BiScTeO6 in P-31c
functional: r2SCAN meta-GGA
distance to the next valence band: 1.02 eV

CaNi3B2 in P6422, No. 181
functional: r2SCAN meta-GGA
electrons per atom (filled shells, Ni 3d): 8.8
band centre from the Fermi level (filled shells, Ni 3d): -2.61 eV
electrons per atom (filled shells, B 2p): 2.8
band centre from the Fermi level (filled shells, B 2p): -4.16 eV

Ho2FeGa8 in P4/mmm, No. 123
functional: r2SCAN meta-GGA
nearest neighbours (Fe–Ga): 2.47 Å
nearest neighbours (Ga–Ga): 2.61 Å
nearest neighbours (Ho–Ga): 2.97 Å

ScNb2C3 in Pnma
functional: r2SCAN meta-GGA
elastic constant (C11): 521 GPa
elastic constant (C12): 120 GPa
elastic constant (C13): 152 GPa
elastic constant (C22): 563 GPa
elastic constant (C23): 117 GPa
elastic constant (C33): 529 GPa

DyAsS in Pnma, No. 62
functional: r2SCAN meta-GGA
elastic constant (C44): 100 GPa
elastic constant (C55): 46.1 GPa
elastic constant (C66): 46.0 GPa

CaAuAl6 in P4/mmm
functional: r2SCAN meta-GGA
absorption of a small sphere in water (400 to 700 nm): 9.1 μm²/μm³
absorption of a small sphere in water (700 to 1350 nm): 4.5 μm²/μm³

CeYSe3 in Cmcm, No. 63
functional: r2SCAN+rVV10
net magnetic moment: 0.20 μB/atom

Ta3V8In in P3m1, No. 156
functional: r2SCAN meta-GGA
volume: 15.1 Å³/atom

Mn3SiC in Cmcm
functional: r2SCAN meta-GGA
colour CIELAB (L*): 76
colour CIELAB (a*): -1
colour CIELAB (b*): 1
colour CIELAB (C*): 1

Tl4SrU3O12 in Im-3m
functional: r2SCAN meta-GGA
nearest neighbours (U–O): 1.93 Å
nearest neighbours (Sr–O): 2.45 Å
nearest neighbours (Tl–O): 3.10 Å

RbC6HO4Cl2·2H2O in P21/c
functional: r2SCAN+rVV10
energy above hull: 229 meV/atom
cohesive energy: 4.74 eV/atom
density: 2.33 g/cm³

Ba2AuSi in Cmcm, No. 63
functional: r2SCAN meta-GGA
resistivity times mean free path along worst axis: 323 ×10⁻¹⁶ Ω m²

ytterbium(III) fluoride in Pnma, No. 62
functional: r2SCAN meta-GGA
other spins edge below the valence band top: 0.93 eV
other spins edge above the conduction band bottom: 6.28 eV

NaLiNiH4 in I4mm, No. 107
functional: r2SCAN meta-GGA
volume: 8.8 Å³/atom

AgTe3 in Im-3m
functional: r2SCAN+rVV10
states at the Fermi level per eV per atom of its element (Ag 4d): 0.19
states at the Fermi level per eV per atom of its element (Te 5s): 0.035
states at the Fermi level per eV per atom of its element (Te 5p): 0.67

Sc3BiAsO in P21/m, No. 11
functional: r2SCAN meta-GGA
states at the Fermi level per eV per atom of its element (Sc 3d): 0.72
states at the Fermi level per eV per atom of its element (Bi 6s): 0.004
states at the Fermi level per eV per atom of its element (Bi 6p): 0.078
states at the Fermi level per eV per atom of its element (As 4s): 0.006
states at the Fermi level per eV per atom of its element (As 4p): 0.036
states at the Fermi level per eV per atom of its element (O 2p): 0.035

K3InNp2S6 in C2/m, No. 12
functional: HSE06 hybrid DFT
calculated least direct gap: 1.29 eV

C10H14N2O8P2Zn2 in P21/c, No. 14
functional: r2SCAN+rVV10
elastic constant (C44): 8.0 GPa
elastic constant (C55): 4.8 GPa
elastic constant (C66): 9.5 GPa
elastic constant (C15): 2.0 GPa
elastic constant (C25): 1.0 GPa
elastic constant (C35): 1.6 GPa

CaPtGe in Imm2
functional: r2SCAN meta-GGA
interband ε2 (0.5 eV): 18
interband ε2 (0.75 eV): 13
interband ε2 (1 eV): 11
interband ε2 (1.25 eV): 21
interband ε2 (1.5 eV): 26
interband ε2 (2 eV): 17

BaMg2PdZn in P4/mmm
functional: r2SCAN meta-GGA
mean Bader basin volume (Ba): 31.8 Å³
mean Bader basin volume (Mg): 12.5 Å³
mean Bader basin volume (Pd): 47.2 Å³
mean Bader basin volume (Zn): 25.6 Å³

2H-LiNbSe2 in P63/mmc
functional: r2SCAN meta-GGA
electrons per atom (filled shells, Nb 4d): 4.2
band centre from the valence band top (filled shells, Nb 4d): -3.11 eV
electrons per atom (filled shells, Se 4p): 4.6
band centre from the valence band top (filled shells, Se 4p): -4.24 eV

C8H12Li2N2O13 in P21/m, No. 11
functional: r2SCAN+rVV10
mean Bader basin volume (Li): 3.1 Å³
mean Bader basin volume (C): 6.1 Å³
mean Bader basin volume (O): 16.2 Å³
mean Bader basin volume (N): 13.8 Å³
mean Bader basin volume (H): 1.7 Å³

La2Rh2Sn in C2/c, No. 15
functional: r2SCAN meta-GGA
interband ε2 (0.5 eV): 53
interband ε2 (0.75 eV): 38
interband ε2 (1 eV): 32
interband ε2 (1.25 eV): 24
interband ε2 (1.5 eV): 23
interband ε2 (2 eV): 19

LiCaMnH8 in I-4, No. 82
functional: r2SCAN meta-GGA
volume: 8.3 Å³/atom